Calculated properties

## Ni3Ti [P63/mmc]
RPA@PBEsol results
remark: doubtful: it includes the strain energy of another functional's geometry
mixing energy relative to Ti and Ni in the P63/mmc structure: -445.3 meV per atom